First-principles data

*HCHO → *CH$_{2}$ + *O over Mo(111) by harmonic transition-state theory on r2SCAN+rVV10//rev-vdW-DF2 (remark: the same calculation in rev-vdW-DF2 missed its lab check on barriers) -> log10 of the forward rate constant in s⁻¹ (200 °C) 6.5, log10 of the forward rate constant in s⁻¹ (300 °C) 7.7, log10 of the forward rate constant in s⁻¹ (400 °C) 8.5, log10 of the backward rate constant in s⁻¹ (300 °C, per site at unit coverages) -2.2, log10 of the reaction probability per collision from the gas (300 °C) 0.0
electron-induced breakup of a free ScH$_{2}$(NH$_{2}$) molecule into structurally rearranged ScH(NH$_{2}$)⁺, a neutral hydrogen atom and 2 outgoing electrons by PBE0-D3(BJ)//ωB97X-D3(BJ) (remark: not checked against measurements; a ground state's spin is unsure) -> thermochemical threshold energy at 0 K 9.23 eV
amorphous InGaZnO4 of low density (5.24 g/cm³), Zn atom (bonded to 4 O; 3.06 Å from the defect) at an O vacancy (charge +2; the missing O was bonded to 2 In and 2 Zn; nearest metals Zn at 2.3 Å, In at 2.5 Å, Zn at 3.1 Å, Ga at 3.3 Å and In at 3.3 Å) by HSE06 on r2SCAN geometries (remark: such values missed their lab check; a learned potential made the glass) -> quadrupole coupling C_Q of ⁶⁷Zn -35.3 MHz
w-aluminium nitride, Be–vacancy complex (Be$_\text{Al}$–v$_\text{Al}$), total spin moment of 0 μB in the 0 charge state and 1 μB in the -1 charge state by HISS (remark: the spin is unsure; may be a broken-symmetry spin state; such values missed their lab check) -> relaxation energy (charge 0, from the geometry of charge -1) 0.89 eV, Huang Rhys factor (charge 0, from the geometry of charge -1) 14, effective phonon energy (charge 0, along the 0/-1 configuration coordinate) 58 meV, relaxation energy (charge -1, from the geometry of charge 0) 0.76 eV, Huang Rhys factor (charge -1, from the geometry of charge 0) 11, effective phonon energy (charge -1, along the 0/-1 configuration coordinate) 58 meV
a-Si$_{3}$N$_{4}$ surface bearing 4.3 NH$_{2}$ groups and 4.3 NH groups per nm², reaction N-H* + HfCpCl3 → N-HfCl3* + CpH (HfCpCl3 = trichloro(cyclopentadienyl)hafnium), 1.16 nm² periodic slab, gas held at 10 Pa by transition-state theory on optB88-vdW//r2SCAN+rVV10 (remark: r2SCAN+rVV10 missed its lab check on sticking probabilities; its edge-sharing tetrahedra may be unusually reactive; one patch of a glass that a learned potential made; the slab has a lower form; with estimated vibrations) -> log10 of the rate constant of the reaction from the adsorbed state in s⁻¹ (250 °C) -2.2
an isolated pair of neutral N and Tl atoms, lowest electronic state found, relative to the separate atoms by scalar-relativistic r2SCAN (remark: not checked against measurements; lacks spin-orbit coupling, which matters here) -> interaction energy (0.8 Å apart) 172.1 eV, interaction energy (0.9 Å apart) 105.0 eV, interaction energy (1 Å apart) 64.64 eV, interaction energy (1.1 Å apart) 39.60 eV, interaction energy (1.2 Å apart) 23.86 eV, interaction energy (1.3 Å apart) 13.99 eV
rutile TiO$_{2}$ with 1 Ti replaced by Sc and 1 by Ta in a supercell of 8 formula units, lowest-energy configuration found, relaxed at zero stress, space group Cm, ideal rutile axes a ≤ b, single domain, clamped, 0 K by DFT-LDA (remark: the same calculation in r2SCAN+rVV10 missed its lab check; functionals give different space groups; the cell is polar, so this may be a frozen ferroelectric's response; undoped rutile TiO2 comes out much too soft) -> mean static permittivity 180, static permittivity along a 212, static permittivity along b 212, static permittivity along c 118
boron monophosphide (F$\bar{4}$3m, cubic), Te on P's site at the coherent twin boundary on (111), rotation twin, q = +1, ΔE = E(defect at twin) − E(defect in bulk on the polar fault's lower-energy side) by r2SCAN (VASP) (remark: not checked against measurements; uncertain by about 0.005 eV from the potential step across the fault) -> site energy (1.0 Å from the fault's middle towards the cation face, in hexagonal stacking) -0.062 eV, site energy (1.6 Å from the fault's middle towards the anion face, in cubic stacking) -0.008 eV, site energy (3.6 Å from the fault's middle towards the cation face, in cubic stacking) 0.051 eV, site energy (4.3 Å from the fault's middle towards the anion face, in cubic stacking) -0.003 eV, site energy (6.9 Å from the fault's middle towards the anion face, in cubic stacking) -0.001 eV
gas-phase dissociation ZnMe2(SMe2) → ZnMe2 + Me2S by B2GP-PLYP-D3(BJ)//ωB97X-D3(BJ) (remark: not checked against measurements) -> bond dissociation energy at 0 K 0.23 eV
4H-SiC (P63mc), interstitial Fe, 4H polytype, charge +1, spin 3/2, about C3v symmetry, nucleus: Si with 4 C at 1.86 to 1.88 Å, 3.93 Å from the atom with the most spin, mean of 3 alike by DD-PBE0 on HSE06 geometries -> net spin on the atom (in its Voronoi cell) 0.016 electrons
gaseous Re(O)Me⁻, quartet, anion of: methyloxorhenium by ωB97M-V//ωB97X-D3(BJ) (remark: a ground state's spin is unsure) -> electronic energy of the doublet relative to the quartet 0.05 eV
anatase TiO2 with 1 La for Ti and 1 Sb for Ti in 8 formula units, lowest arrangement found, stress-free, space group P1 by DFT (PBEsol) (remark: not checked against measurements) -> lowest zone-center optical phonon (24-atom cell, no LO-TO splitting) 41 cm-1, highest zone-center optical phonon (24-atom cell, no LO-TO splitting) 870 cm-1
SiF$_{4}$ on unpassivated, bare Pt(111), associative (non-dissociative) adsorption at 0.94 nm⁻² by r2SCAN+rVV10 -> shortest nonbonded distance from adsorbate F to surface Pt 3.11 Å, largest change in Si-F bond length on adsorption 0.003 Å
gas-phase dissociative ionization e⁻ + SiH2Me2 → SiH2Me + CH3⁺ + 2 e⁻ by B2GP-PLYP-D3(BJ)//ωB97X-D3(BJ) (remark: not checked against measurements) -> thermochemical threshold energy at 0 K 13.52 eV
baddeleyite-type hafnium(IV) oxide, Hf-site As (As$_\text{Hf}$), charge 0, spin 1/2, about C1 symmetry, nucleus: O with 1 As at 1.81 Å and 2 Hf at 2.12 to 2.14 Å, 1.81 Å from the atom with the most spin by HSE06 hybrid DFT (remark: this charge is never the stable one) -> isotropic ¹⁷O hyperfine coupling a -5.70 MHz, axial ¹⁷O hyperfine coupling b (A∥ = a + 2b) -9.51 MHz, quadrupole coupling eQVzz/h of ¹⁷O -5.60 MHz, field-gradient asymmetry η 0.49, net spin on the atom (in its Voronoi cell) 0.051 electrons, net s spin on the atom (in its PAW sphere) 0.001 electrons
B2 RuAl (Pm-3m), Ir on Al's site by DFT (PBEsol) (remark: not checked against measurements) -> relaxation volume 2.4 Å³, local moment on the solute 0.6 μB, change in the total moment from the defect 1.4 μB, slope of the formation energy with tensile biaxial strain in the (001) plane -35 meV/%, slope of the formation energy with tensile strain under uniaxial stress along [100] -12 meV/%